Simulation summary

PET-MAD-S 1.6 (machine-learned potential) predicts that Nb₃Zr₃GeSi₂ (P6̄2m, #189) has a bulk modulus B0 of 139 GPa.
DFT (PBEsol) predicts that a (100) film of HfVGa (about 9 Å thick (on the ordered crystal's own axes), with In for the outermost Ga) has a mean NN distance of 2.596 Å, a distance between the outermost atomic planes of 8.429 Å and a separation between a replacement atom and the closest atom in the rest of the thin film of 2.776 Å.
HSE06+D3 gives BiSeBr (P3m1) an average electron effective mass of 0.32 m₀.
r2SCAN-L predicts that a freestanding sheet of indium(III) sulfide (In₂S₃) (Cmc2₁, #36) (thickness of 2 layers) has a theoretical lowest direct bandgap of 2.000 eV. When bulk In2S3 (β, I41/amd) is measured, the smallest direct gap is 2.03 eV (300 K, optical).